First-principles data

r²SCAN ΔSCF on r²SCAN+rVV10 geometries gives a surface Ru atom (bonded to 9 Ru, and to O of the adsorbate; level with the adsorbate-free surface's top heavy atom; one of 2 alike) beside intact adsorbed MeSO3H on bare Ru(0001) (coverage 0.99 per nm²) (remark: its lab check passed, but had no case like this; at best metastable, as a reacted form is lower) an E_B(Ru 3d5/2) (E_F = 0, calibrated to one experimental line) of 279.76 eV, a Ru 3d5/2 CLS relative to the substrate component of -0.23 eV, an initial-state Ru 3d5/2 chemical shift referenced to the substrate signal of -0.17 eV and a ΔBE_final(Ru 3d5/2) vs. substrate peak of -0.06 eV.